Calculations on the initial uptake of tricarbonyl(trimethylenemethane)ruthenium with no inhibitor on Ge(100)-(2×1), with one H on each dimer atom versus amorphous SiO2 with 4.1 OH per nm² (precursor at 10 Pa) with transition-state theory on r2SCAN+rVV10 (no better than guessing on published processes) (remark: this method missed its lab check on sticking probabilities; first steps on ideal surfaces, not a film's selectivity; one patch of a glass that a learned potential made; the limits are for a further step that takes 1 s or no time; the reference surface relaxed to a lower form; the slab has a lower form; this approach missed its lab check on selectivity) yield a lower limit of log10 of the uptake rate on H-terminated Ge over that on SiO2 (250 °C) of -6.7, a lower limit of log10 of the uptake rate on H-terminated Ge over that on SiO2 (350 °C) of -5.2, a upper limit of log10 of the uptake rate on H-terminated Ge over that on SiO2 (250 °C) of -5.2 and a upper limit of log10 of the uptake rate on H-terminated Ge over that on SiO2 (350 °C) of -1.9.